Computed values

* orthorhombic TiSi (#62), migration of the helium interstitial, at the highest-energy saddle point for 3D diffusion, He coordinated by 1 Ti and 1 Si: r²SCAN shortest helium-titanium distance 1.62 Å, shortest helium-silicon distance 2.01 Å, distance from He to the nearest ideal Ti lattice site 1.16 Å, jump length of He 3.40 Å